Q: What does PBEsol + Kubo-Greenwood give for a random distribution of Zn on the Ru sublattice of ruthenium aluminide (Pm-3m, #221) (2.8 defects per 100 lattice sites, i.e. 6% of the Ru sublattice, static lattice, directionally averaged)?
A: The ρ<sub>0</sub> is 17.3 μΩ-cm and the ratio of residual resistivity ρ<sub>0</sub> to defect content is 6.1 μΩ cm per % of sites.